According to HSE06 on r2SCAN geometries (VASP), P on Si's site at the triple Shockley stacking fault (5,3) on (0001) in SiC (P63mc) (4H polytype, Zhdanov notation read towards the Si face, charge state +1, referenced to its bulk cubic site on the lower-energy side of the polar fault) (remark: not checked against measurements; uncertain by about 0.01 eV from the potential step across the fault) has a site energy (0.9 Å from the fault's middle towards the anion face, in cubic stacking) of 0.165 eV, a site energy (1.6 Å from the fault's middle towards the cation face, in hexagonal stacking) of 0.240 eV and a site energy (3.5 Å from the fault's middle towards the anion face, in cubic stacking) of 0.097 eV.
At the r2SCAN (VASP) level, Se on As's site at the extrinsic stacking fault on (111) in GaAs (F-43m) (charge q = +1, vs. the same site in the bulk on the polar fault's lower-energy side) (remark: not checked against measurements; uncertain by about 0.005 eV from the potential step across the fault) shows a site energy (1.2 Å from the fault's middle towards the cation face, in cubic stacking) of -0.004 eV, a site energy (2.0 Å from the fault's middle towards the anion face, in hexagonal stacking) of -0.024 eV, a site energy (4.5 Å from the fault's middle towards the cation face, in hexagonal stacking) of -0.024 eV, a site energy (5.3 Å from the fault's middle towards the anion face, in cubic stacking) of -0.004 eV and a site energy (8.6 Å from the fault's middle towards the anion face, in cubic stacking) of 0.003 eV.
At the HSE06 on r2SCAN geometries (VASP) level, Ti on Ge's site at the coherent twin boundary on (111) in Ge (Fd-3m) (charge 0, relative to its site in the bulk) (remark: not checked against measurements) shows a site energy (1.2 Å from the fault's middle, in hexagonal stacking) of -0.093 eV and a site energy (2.1 Å from the fault's middle, in cubic stacking) of -0.051 eV.